Simulation summary

A Hf atom (in Cl3Hf; bonded to 3 Cl, and to 2 O of the surface) of the adsorbed product of the step O-H* + HfCl4 → O-HfCl3* + HCl on amorphous HfO2 with 6.7 OH per nm² (coverage 0.84 per nm²) was studied in HSE06 ΔSCF on r2SCAN+rVV10 geometries (remark: not checked against measurements; one small patch, and a learned potential made the glass; the product may have lower forms; less sure for a transition metal in a compound), where its core-level Hf 4f7/2 binding-energy shift (relative to Hf bonded to 4 Cl in gaseous HfCl4) equals -3.05 eV.